DFT results

[DFT-r2SCAN] CoGa6Ni5 (Immm): plasma frequency = 5.23 eV, rms Fermi velocity = 5.81 ×10⁵ m/s, resistivity times mean free path = 11.1 ×10⁻¹⁶ Ω m², lowest plasma frequency = 4.58 eV, highest plasma frequency = 5.61 eV, resistivity times mean free path along best axis = 9.82 ×10⁻¹⁶ Ω m²